First-principles data

According to r2SCAN on HSE06 geometries, the As_Ga–V_Ga center in GaAs (charge 0, spin 1/2, about C1 symmetry, nucleus: As with 4 Ga at 2.45 to 2.48 Å, 4.05 Å from the atom with the most spin) (remark: probably depends on the cell's size; the isotropic part lacks core polarization; in a test radical the isotropic part was over 25% off the all-electron value) has an isotropic ⁷⁵As hyperfine coupling a of 25.9 MHz and an axial ⁷⁵As hyperfine coupling b (A∥ = a + 2b) of 19.6 MHz.